r2SCAN meta-GGA run on ruthenium monosilicide (Pm-3m), Na solute, rich limits from the elemental reference phases or the onset of spontaneous vacancy formation, neglecting secondary compound phases (remark: this method missed its lab check; this route is in doubt) finished: Q (V_Ru mechanism, equilibrium, Ru-rich, from the most stable site) = 6.85 eV, Si-rich equilibrium activation enthalpy of diffusion via V_Ru, with its most stable site as the zero of energy = 6.04 eV
PBEsol on r²SCAN geometries run on RuTi (Pm-3m), Mg solute, rich limits from the elemental reference phases or the onset of spontaneous vacancy formation, neglecting secondary compound phases (remark: the same calculation in r2SCAN missed its lab check; this route is in doubt) finished: Q (V_Ru mechanism, equilibrium, Ru-rich, from the most stable site) = 9.50 eV, Ti-rich equilibrium activation enthalpy of diffusion via V_Ru, with its most stable site as the zero of energy = 5.30 eV